1. YPdAl₅ [P4/mmm, no. 123]: vdW-DF3-opt2 density of states within about 0.2 eV of the Fermi level 0.317 states/eV per atom
2. rutile WO2 [P42/mnm], -1% biaxial strain in the (100) plane: HSEsol+SOC density of states within about 0.2 eV of the Fermi level 0.160 states/eV per atom
3. La3CSn [Pm-3m]: r²SCAN+D3(BJ) (remark: doubtful: it includes the strain energy of another functional's geometry) formation energy -0.66 eV/atom
4. Ti₃WAu₂ [P4/mmm, no. 123]: TM (remark: doubtful) net magnetic moment 0.17 μB/atom
5. CdZn₃Te₃S [Amm2, no. 38]: PET-MAD-S 1.6 (machine-learned potential) bulk modulus 49 GPa
6. C7Ge4Si [P3m1]: r²SCAN lowest optical phonon at the zone centre (negative if imaginary) 54.19 cm⁻¹
7. SrLa₂ZnO₅ [I4/mcm, no. 140]: PBEsol theoretical band gap 3.15 eV
8. V₅Zn [Cmmm, no. 65]: HSE06 lowest optical phonon at the zone centre (negative if imaginary) 139.7 cm⁻¹
9. Zr₂MoPt [Fm3̄m, no. 225]: r²SCAN lowest optical phonon at the zone centre (negative if imaginary) 145.4 cm⁻¹
10. SrCu2O2 [I41/amd], +1.6% uniaxial strain along [110], other dimensions held: PBEsol energy relative to the unstrained cell 1.076 meV/atom, uniaxial stress, positive in tension 1.487 GPa
11. Y₃CuO₆ [P1̄, no. 2]: HSE06 theoretical band gap 2.26 eV
12. CaSnTe₂ [P4/mmm, no. 123]: PBEsol hole mass (harmonic mean over directions) 0.053 m_e
13. Ta₂WNi [P4/mmm, no. 123]: vdW-DF3-opt1 volume 15.4 Å³/atom
14. Cu3Rh2Pt [P3m1]: SevenNet-l3i5 (machine-learned potential) (remark: without LO-TO splitting) highest zone-center phonon frequency 266 cm-1
15. MgCdAg2Sc2Te6 [P1]: PBEsol bulk modulus 42 GPa
16. K3RbBeP2 [R3m]: PET-OMat-S (machine-learned potential) bulk modulus 16 GPa